TlAsF6 (R-3) | BEEF-vdW | theoretical direct gap Eg,dir 4.726 eV
AgCuCdSnSeS3 (P1) | r2SCAN | theoretical direct gap Eg,dir 0.314 eV
GeSi2 (Imma), +0.5% strain applied along the [010] axis | LDA | theoretical direct gap Eg,dir 0.833 eV
ScCuOSe (P4/nmm) | DD-RSH-CAM | theoretical direct gap Eg,dir 2.678 eV
Ga2AlAs3 (P3m1), biaxially strained by +1.2% in the (0001) plane | DD-PBE0 | theoretical direct gap Eg,dir 1.061 eV
TiSi2-type RuAl2, external pressure of 2 GPa | PBEsol (remark: doubtful: the gap is so narrow that the bands may be crossed or inverted) | theoretical direct gap Eg,dir 1.239 eV
Ba3Hf2O7 (I4/mmm), biaxially strained by +0.75% in the (100) plane | B3PW91 | theoretical direct gap Eg,dir 5.569 eV
Ag2InBS4 (I-4), +3% biaxial strain in the (001) plane | GW (G₀W₀@HSE06) | theoretical direct gap Eg,dir 2.633 eV